{"formula": "orthorhombic CuCrO4", "sg": "Imma", "xc": "r2SCAN+rVV10 shifted to the HSE06 gap", "refractive index na at 589 nm": 2.43, "refractive index n along [010] at λ = 589 nm": 2.39, "refractive index along the c axis at 589 nm": 2.22}
{"formula": "hexagonal Sc3AgAl3Sn2", "sg": "P-62m", "xc": "r²SCAN", "shear modulus μ [GPa]": 41.7, "Young's modulus [GPa]": 108, "Poisson's ratio": 0.29, "ρ_calc [g cm⁻³]": 5.15, "inverse volume compressibility [GPa]": 84.9, "universal anisotropy index A^U": 0.28}
{"formula": "orthorhombic La3AlSe2", "sg": "Immm", "xc": "r2SCAN+rVV10", "number of electrons in occupied 4p states per Se atom": 4.5, "selenium 4p band centre (filled states only, Fermi level at zero) [eV]": -3.91}
{"formula": "tetragonal V4SiAs2", "sg": "I4/mcm", "xc": "r²SCAN", "logarithmic volume derivative of the magnetic moment": 4.52, "inverse volume compressibility [GPa]": 110}